DFT results

Crystal  Space group  Functional  Result
Pd5PtGa2  Pbam  r2SCAN  minimum Pd–Ga interatomic distance 2.74 Å; d_NN(Pd–Pd) 2.74 Å; minimum Pt–Ga interatomic distance 2.74 Å
Rb2MnF6  Fm-3m  r2SCAN+U  minimum Mn–F interatomic distance 1.81 Å; minimum Rb–F interatomic distance 3.01 Å
Na3Pu3VS8  R-3m  r2SCAN  minimum V–S interatomic distance 2.51 Å; minimum Pu–S interatomic distance 2.75 Å; minimum Na–S interatomic distance 2.88 Å
AgPuRuO6  C2/c  r2SCAN  minimum Ru–O interatomic distance 1.87 Å; minimum Pu–O interatomic distance 1.94 Å; minimum Ag–O interatomic distance 2.16 Å
CaC2  I4/mmm  r2SCAN  d_NN(C–C) 1.25 Å; minimum Ca–C interatomic distance 2.57 Å
Sr2InSn6  Immm  r2SCAN  d_NN(Sn–Sn) 2.91 Å; minimum In–Sn interatomic distance 3.00 Å; minimum Sr–Sn interatomic distance 3.45 Å
Zr5Ni2Pt  I4/mcm  r2SCAN  d_NN(Ni–Ni) 2.43 Å; minimum Zr–Ni interatomic distance 2.61 Å; minimum Zr–Pt interatomic distance 2.84 Å
CoNiZn2  I4/mmm  r2SCAN  minimum Co–Zn interatomic distance 2.52 Å; minimum Ni–Zn interatomic distance 2.52 Å
Ni3RuSi4  Pm  r2SCAN  minimum Ni–Si interatomic distance 2.28 Å; minimum Ru–Si interatomic distance 2.34 Å
BaMgGa  P-62m  r2SCAN  minimum Mg–Ga interatomic distance 3.03 Å; minimum Ba–Ga interatomic distance 3.41 Å
Sc2TiS4  C2/m  r2SCAN  minimum Ti–S interatomic distance 2.51 Å; minimum Sc–S interatomic distance 2.53 Å
Tl2Ag2PdO6  C2/m  r2SCAN  minimum Pd–O interatomic distance 1.99 Å; minimum Ag–O interatomic distance 2.10 Å; minimum Tl–O interatomic distance 2.25 Å
Dy2ErIn3Te6  C2/m  r2SCAN+rVV10  minimum Er–Te interatomic distance 3.06 Å; minimum Dy–Te interatomic distance 3.08 Å; minimum In–Te interatomic distance 3.37 Å
CsInH  R-3m  r2SCAN+rVV10  minimum In–H interatomic distance 1.91 Å; minimum Cs–H interatomic distance 3.04 Å
ZnH4C4O4  C2/c  r2SCAN  minimum H–C interatomic distance 1.09 Å; minimum C–O interatomic distance 1.26 Å; minimum Zn–O interatomic distance 1.95 Å
RbK2AsBr6  R3  r2SCAN+rVV10  minimum As–Br interatomic distance 2.64 Å; minimum K–Br interatomic distance 3.22 Å; minimum Rb–Br interatomic distance 3.26 Å
CrRh4ZnGa2  P4/mmm  r2SCAN  minimum Cr–Rh interatomic distance 2.59 Å; minimum Rh–Ga interatomic distance 2.59 Å; minimum Rh–Zn interatomic distance 2.60 Å
CaMg2Pd2Sn2  R-3m  r2SCAN  minimum Mg–Pd interatomic distance 2.72 Å; minimum Pd–Sn interatomic distance 2.73 Å; minimum Ca–Sn interatomic distance 3.28 Å
Nb3Rh3Pd2  Pmmm  r2SCAN  minimum Nb–Rh interatomic distance 2.71 Å; minimum Rh–Pd interatomic distance 2.75 Å
Ca8NiPd2  Cm  r2SCAN  minimum Ca–Pd interatomic distance 2.88 Å; minimum Ca–Ni interatomic distance 2.93 Å
Rb2OsO2Cl4  I4/mmm  r2SCAN+rVV10  minimum Os–O interatomic distance 1.74 Å; minimum Os–Cl interatomic distance 2.40 Å; minimum Rb–Cl interatomic distance 3.35 Å
CaPd5Si2  Immm  r2SCAN  minimum Pd–Si interatomic distance 2.35 Å; minimum Ca–Pd interatomic distance 3.22 Å
CuPd3O6  Cmmm  r2SCAN+U  minimum Pd–O interatomic distance 1.94 Å; minimum Cu–O interatomic distance 2.10 Å
YAg5  C2/m  r2SCAN  d_NN(Ag–Ag) 2.91 Å; minimum Y–Ag interatomic distance 3.01 Å
In2TaBr6  P-1  r2SCAN+rVV10  minimum Ta–Br interatomic distance 2.53 Å; minimum In–Br interatomic distance 3.17 Å
C13H10N2O2  P-1  r2SCAN+rVV10  minimum H–O interatomic distance 1.03 Å; minimum C–H interatomic distance 1.08 Å; minimum C–N interatomic distance 1.16 Å; minimum C–O interatomic distance 1.22 Å; d_NN(C–C) 1.38 Å
Ca2NiGa  R3m  r2SCAN+rVV10  minimum Ni–Ga interatomic distance 2.38 Å; minimum Ca–Ga interatomic distance 3.04 Å; minimum Ca–Ni interatomic distance 3.04 Å
BaPd(NO2)4·H2O  P21/c  r2SCAN  minimum H–O interatomic distance 0.96 Å; minimum N–O interatomic distance 1.22 Å; minimum Pd–N interatomic distance 2.03 Å; minimum Ba–O interatomic distance 2.72 Å
PdAuTe3  P21/m  r2SCAN+rVV10  minimum Pd–Te interatomic distance 2.68 Å; minimum Au–Te interatomic distance 2.70 Å
MgVPd2  P4/mmm  r2SCAN  minimum V–Pd interatomic distance 2.72 Å; minimum Mg–Pd interatomic distance 2.76 Å
CrPt2Cu  Pmmm  r2SCAN  minimum Pt–Cu interatomic distance 2.66 Å; minimum Cr–Pt interatomic distance 2.68 Å
RhIrCuSi  F-43m  r2SCAN  minimum Ir–Cu interatomic distance 2.54 Å; minimum Rh–Cu interatomic distance 2.54 Å; minimum Rh–Si interatomic distance 2.54 Å